Calculated properties

| Formula | Space group | Method | Remark | Formation energy per atom [eV per atom] |
|---|---|---|---|---|
| LaNbO4 | I4_1/a | DFT-LDA | doubtful: it includes the strain energy of another functional's geometry | -3.53 |
| Sr2Sn3O8 | C2/m | r2SCAN+D3(BJ)-ATM | - | -2.36 |
| WPt | Amm2 | r2SCAN meta-GGA | - | -0.18 |
| SrWS4 | I41/a | r2SCAN meta-GGA | - | -1.18 |
| TiRuIrGa | F-43m | r2SCAN meta-GGA | - | -0.90 |
| TiOs2Sn | Fm-3m | DFT (PBEsol) | - | -0.25 |
| Zr2SiSb3 | P-4m2 | AM05 | doubtful: it includes the strain energy of another functional's geometry | -0.65 |
| CuYIn | P6_3/mmc | PET-OMAD-S (machine-learned potential) | - | -0.40 |
| MoAu2 | Fd-3m | DFT-LDA | - | 0.75 |
| TiV2Sn | Ama2 | HSE06 hybrid DFT | doubtful: it includes the strain energy of another functional's geometry | -0.15 |
| CsYSTe | R3m | WC | - | -1.64 |
| In7NP3As3 | R3m | PET-OMat-S+D3(BJ) (machine-learned potential) | - | -0.07 |
| Ba3Br2Cl4 | Amm2 | MACE-MPA-0+D3(BJ) (machine-learned potential) | - | -2.70 |
| Pb4Cd2S3Se3 | C2/m | DFT (PBEsol) | - | -0.52 |
| HfCu4Pt | F-43m | HSE06 hybrid DFT | - | -0.42 |
| Mg4N2BrI | R-3m | DFT (PBEsol) | - | -0.93 |
| NaLi3H4 | Pm-3m | DFT-LDA | - | -0.43 |
| LiLa2AuO2Se2 | P-4m2 | r2SCAN+D4 | - | -2.43 |
| Zr3NiN | Cmcm | r2SCAN+rVV10 | - | -1.09 |
| BaMgN12 | F222 | r2SCAN meta-GGA | - | -0.03 |
| Ca3Al4Cd2 | P-62m | MACE-MPA-0 (machine-learned potential) | - | -0.25 |
| Au2AgSn | P4/mmm | WC | doubtful: it includes the strain energy of another functional's geometry | -0.10 |
| Sr6Cu2AuBi3 | Immm | BEEF-vdW | - | -0.65 |
| Si9C | R3m | r2SCAN meta-GGA | - | 0.19 |